Computed values

BaSrAgCuO4 (Pmmm) | DFT-LDA | computed electronic band gap: 0.00 eV
monoclinic Ca5SrSe6 (C2/m, #12) | r2SCAN meta-GGA | enthalpy of formation: -2.33 eV atom⁻¹
Bi2GaIn, slab cut parallel to the (110) plane, thickness: approx. 13 Å, indexing: ordered cell, substitution: As for outermost Bi | GGA-PBEsol | average nearest-neighbour interatomic distance: 2.781 Å | out-of-plane distance between the outermost atoms: 10.44 Å | separation between a replacement atom and the closest atom in the rest of the thin film: 2.493 Å
InB4N4P (R3m), neutral B vacancy (site 1 of 4), 40-atom cell | HSEsol | density of states N(E) averaged over approximately EF ± 0.4 eV: 0.117 states/eV per atom
orthorhombic Pt2W (Immm, #71), Na_W, substituted fraction x = 1/9 | HSE06 hybrid DFT | density of states N(E) averaged over approximately EF ± 0.4 eV: 0.392 states/eV per atom
K2CuO2 (I4/mmm), (100) surface, 7.7 Å film | HSE06 hybrid DFT (remark: doubtful) | computed electronic band gap: 0.27 eV
monoclinic Sn2S3Te (C2/m, #12), 2D sheet, 2 layers thick | DFT-LDA | IP: 6.07 eV
rhombohedral La8As3P3N (R-3m, #166), neutral Va_La (5-fold site), simulation box of 30 atoms | r2SCAN meta-GGA | density of states N(E) averaged over approximately EF ± 0.4 eV: 0.410 states/eV per atom